First-principles data

According to r2SCAN+rVV10, the reaction Sn-O + HF → Sn-F + H-O of one molecule with one Sn-O bond in SnO2 in non-crystalline form (at one 2.05 Å bond picked as typical, with the attacked Sn bonded to 6 O, and the leaving O to 3 Sn at angles of 102° and 130° to the bond, in the product) (remark: a learned potential made the glass; other bonds change too; the molecule falls apart with no barrier; the attacked bond doesn't fully break) has a Bader charge of the attacked Sn of 2.60 e, a Bader charge of the leaving O of -1.31 e, a Bader charge of the molecule's F of -0.79 e and a Bader charge of the transferred H of 0.66 e.